Q: What does r²SCAN+D3(BJ) give for LiBiOSe (space group P4/nmm, #129) (remark: without LO-TO splitting)?
A: The highest Γ-point phonon frequency is 482 cm^-1.

Q: What does r2SCAN meta-GGA give for monoclinic aluminum orthoniobate (under biaxial strain of -1% in the (001) plane)?
A: The maximum first-shell O–neighbour separation r_max is 2.189 angstrom and the strain perpendicular to the (001) plane is 0.634 %.

Q: What does DFT (PBEsol) give for VCo₃S₄ (space group P-43m, #215)?
A: The shear modulus (VRH average) is 23.05 GPa, the modulus of elasticity (Hill average) is 62.33 GPa, the elastic modulus C11 is 132.9 GPa, the elastic modulus C12 is 38.95 GPa, the elastic modulus C44 is 13.68 GPa and the Poisson's ratio (Voigt–Reuss–Hill average) is 0.352.

Task: estimate the PET-OMat-S (machine-learned potential) result for Y₂Pt₂Ag (space group Immm, #71).
Answer: bulk modulus K 103 GPa

Task: estimate the AM05 result for Ga3BN2P2 (space group P-4m2).
Answer: volume per atom 13.3 Å3/atom

Task: estimate the r2SCAN meta-GGA result for WNi₂ (space group Immm, #71) (under biaxial strain of -2% in the (001) plane).
Answer: unit cell dimension a 2.580 angstrom, cell length b 3.534 angstrom, c-axis length 7.776 angstrom, mass density 14.11 g/cm^3, nearest-neighbor distance averaged over all atoms 2.529 angstrom and shortest Ni–neighbor distance in the first coordination shell 2.515 angstrom

Task: estimate the HSE06 hybrid DFT result for TaVPd10 (space group C2/m) (on the lattice of HfTaPd10).
Answer: net magnetic moment μ 0.17 μB/atom

Q: What does r2SCAN meta-GGA give for Pb₄SnS₄Se (space group R-3m, #166) (under biaxial strain of -2% in the (0001) plane)?
A: The minimum optical phonon frequency ω_min at the Γ point (imaginary modes negative) is -27.02 cm^-1.